Simulation summary

crystal & case & theory & remark & result \\
\hline
amorphous Ga-Zn oxide (Ga:Zn = 2:1) & O atom (bonded to 1 Ga and 2 Zn; 3.93 Å from the defect) at interstitial H (charge -1; as H on metal; nearest metals Ga at 1.6 Å, Zn at 2.1 Å, Zn at 2.8 Å, Ga at 2.9 Å and Zn at 3.5 Å) & DFT (r2SCAN) & not checked against measurements; a learned potential made the glass; usually not the lowest form at this charge; includes a lasting rearrangement of the glass; without the cell's charged background, about 0.2 eV higher per unit of positive charge; with the core hole its sign may differ & initial-state O 1s core-level binding energy shift relative to the O average in the defect-free film -0.46 eV; O 1s binding energy shift in the initial-state approximation, relative to the same atom without the defect -0.03 eV \\
amorphous indium-gallium oxide (1:2 In:Ga) & O atom (bonded to 3 Ga; 3.59 Å from the defect) at an O vacancy (charge +2; the missing O was bonded to 1 In and 2 Ga; nearest metals Ga at 2.0 Å, Ga at 2.3 Å, In at 2.5 Å, Ga at 2.9 Å and Ga at 3.1 Å) & DFT (r2SCAN) & not checked against measurements; a learned potential made the glass; without the cell's charged background, about 0.2 eV higher per unit of positive charge; with the core hole its sign may differ & initial-state O 1s core-level binding energy shift relative to the O average in the defect-free film 0.44 eV; O 1s binding energy shift in the initial-state approximation, relative to the same atom without the defect 0.28 eV \\
amorphous indium gallium zinc oxide with an atomic ratio of In:Ga:Zn = 5:1:3 & O vacancy holding two H (charge 0) & DFT (r2SCAN) & not checked against measurements; a learned potential made the glass; with the core hole its sign may differ; some sites include a lasting rearrangement of the glass & initial-state ΔEB(O 1s) (mean for the defect's O neighbors within 4 Å, referenced to the same atoms in the defect-free cell, averaged over 6 sites) 0.01 eV; initial-state O 1s core-electron binding energy shift (ΔCEBE) from the same atoms in the defect-free host, averaged over O within 4 Å of the defect, minimum of 6 sites sampled -0.12 eV; maximum over 6 defect sites of the mean initial-state O 1s core-level binding-energy shift of O atoms within 4 Å of the defect, relative to the same atoms without the defect 0.19 eV; 1σ scatter of initial-state O 1s core-level binding-energy shifts over 6 sites, each averaged over the O within 4 Å of the defect, with respect to the same atoms in the defect-free structure 0.12 eV \\
amorphous indium gallium zinc oxide with an atomic ratio of In:Ga:Zn = 5:1:6 & O atom (of a hydroxyl; neighbours Zn at 2.03 Å (which has 4 O), In at 2.28 Å (5 O), In at 2.28 Å (5 O); H at 0.986 Å; 0.99 Å from the defect) at an O vacancy holding two H (charge 0; as one H on metal and a hydroxyl; the missing O was bonded to 2 In and 1 Ga; nearest metals Ga at 1.9 Å, In at 2.3 Å, In at 2.5 Å, Zn at 3.2 Å and Zn at 3.8 Å) & DFT (r2SCAN) & not checked against measurements; a learned potential made the glass; it may ionize in a larger cell; with the core hole its sign may differ & initial-state O 1s core-level binding energy shift relative to the O average in the defect-free film 0.90 eV; O 1s binding energy shift in the initial-state approximation, relative to the same atom without the defect 1.16 eV \\
amorphous indium-gallium oxide (1:5 In:Ga) & O atom (bonded to 1 In and 2 Ga; 2.50 Å from the defect) at an O vacancy (charge +2; the missing O was bonded to 3 Ga; nearest metals Ga at 1.9 Å, Ga at 2.2 Å, Ga at 2.8 Å, Ga at 3.0 Å and Ga at 3.3 Å) & DFT (r2SCAN) & not checked against measurements; a learned potential made the glass; includes a lasting rearrangement of the glass; without the cell's charged background, about 0.2 eV higher per unit of positive charge; with the core hole its sign may differ & initial-state O 1s core-level binding energy shift relative to the O average in the defect-free film -0.75 eV; O 1s binding energy shift in the initial-state approximation, relative to the same atom without the defect -0.59 eV \\
amorphous indium gallium zinc oxide with an atomic ratio of In:Ga:Zn = 2:3:1 & O atom (bonded to 1 In and 2 Ga; 3.08 Å from the defect) at an O vacancy holding one H (charge +1; as H on metal; the missing O was bonded to 1 In and 2 Ga; nearest metals Ga at 1.8 Å, In at 2.2 Å, Ga at 2.5 Å, Ga at 3.4 Å and Ga at 3.8 Å) & DFT (r2SCAN) & not checked against measurements; a learned potential made the glass; without the cell's charged background, about 0.2 eV higher per unit of positive charge; with the core hole its sign may differ & initial-state O 1s core-level binding energy shift relative to the O average in the defect-free film 0.14 eV; O 1s binding energy shift in the initial-state approximation, relative to the same atom without the defect -0.12 eV \\
amorphous indium gallium zinc oxide with an atomic ratio of In:Ga:Zn = 3:1:1 & O atom (bonded to 2 In and 1 Ga; to 1 In, 1 Ga and 1 Zn without the defect; 2.50 Å from the defect) at an O vacancy holding two H (charge 0; as two H on metals; the missing O was bonded to 4 In; nearest metals In at 2.1 Å, In at 2.2 Å, In at 2.4 Å, In at 2.6 Å and In at 3.8 Å) & DFT (r2SCAN) & not checked against measurements; a learned potential made the glass; the structure isn't a minimum in HSE06; with the core hole its sign may differ & initial-state O 1s core-level binding energy shift relative to the O average in the defect-free film -0.01 eV; O 1s binding energy shift in the initial-state approximation, relative to the same atom without the defect 0.26 eV \\
amorphous indium-zinc oxide (1:3 In:Zn) & O atom (bonded to 2 In and 2 Zn; 3.28 Å from the defect) at an O vacancy with one H 4.1 Å away (charge -1; as H on metal; the missing O was bonded to 1 In and 3 Zn; the metals nearest to the vacant site are In at 1.4 Å, Zn at 1.8 Å, Zn at 2.1 Å, Zn at 2.7 Å and Zn at 3.3 Å) & DFT (r2SCAN) & not checked against measurements; a learned potential made the glass; it may ionize in a larger cell; metals trap two of the electrons, and in HSE06 such forms are almost never as stable as charge +1; without the cell's charged background, about 0.2 eV higher per unit of positive charge; with the core hole its sign may differ & initial-state O 1s core-level binding energy shift relative to the O average in the defect-free film -0.05 eV; O 1s binding energy shift in the initial-state approximation, relative to the same atom without the defect 0.04 eV \\
amorphous In-Zn oxide (In:Zn = 1:5) & O atom (bonded to 1 In and 3 Zn; 2.92 Å from the defect) at an O vacancy holding two H (charge 0; as two H on metals; the missing O was bonded to 2 In and 2 Zn; nearest metals Zn at 1.9 Å, In at 2.2 Å, In at 2.5 Å, Zn at 2.7 Å and Zn at 3.6 Å) & DFT (r2SCAN) & not checked against measurements; a learned potential made the glass; with the core hole its sign may differ & initial-state O 1s core-level binding energy shift relative to the O average in the defect-free film 0.00 eV; O 1s binding energy shift in the initial-state approximation, relative to the same atom without the defect 0.22 eV \\
amorphous indium gallium zinc oxide with an atomic ratio of In:Ga:Zn = 2:1:3 & O atom (bonded to 1 Ga and 3 Zn; 3.50 Å from the defect) at interstitial H (charge -1; as H on metal; nearest metals Zn at 1.6 Å, In at 1.9 Å, Zn at 2.4 Å, Zn at 2.5 Å and Ga at 2.9 Å) & DFT (r2SCAN) & not checked against measurements; a learned potential made the glass; usually not the lowest form at this charge; without the cell's charged background, about 0.2 eV higher per unit of positive charge; with the core hole its sign may differ & initial-state O 1s core-level binding energy shift relative to the O average in the defect-free film 0.16 eV; O 1s binding energy shift in the initial-state approximation, relative to the same atom without the defect -0.12 eV \\
amorphous indium-zinc oxide (5:1 In:Zn) & O atom (bonded to 4 In; 2.79 Å from the defect) at an O vacancy holding one H (charge +1; as H on metal; the missing O was bonded to 2 In and 1 Zn; nearest metals Zn at 1.9 Å, In at 2.2 Å, In at 2.5 Å, Zn at 3.2 Å and In at 3.2 Å) & DFT (r2SCAN) & not checked against measurements; a learned potential made the glass; without the cell's charged background, about 0.2 eV higher per unit of positive charge; with the core hole its sign may differ & initial-state O 1s core-level binding energy shift relative to the O average in the defect-free film 0.17 eV; O 1s binding energy shift in the initial-state approximation, relative to the same atom without the defect 0.11 eV \\
amorphous In-Zn oxide (In:Zn = 1:2) & O atom (bonded to 2 In and 2 Zn; 2.79 Å from the defect) at an O vacancy with two H 4.3 Å away (charge 0; as two H on metals; the missing O was bonded to 4 In; the metals nearest to the vacant site are In at 2.2 Å, In at 2.7 Å, In at 2.7 Å, In at 2.9 Å and Zn at 3.0 Å) & DFT (r2SCAN) & not checked against measurements; a learned potential made the glass; includes a lasting rearrangement of the glass; with the core hole its sign may differ & initial-state O 1s core-level binding energy shift relative to the O average in the defect-free film 0.22 eV; O 1s binding energy shift in the initial-state approximation, relative to the same atom without the defect -0.02 eV \\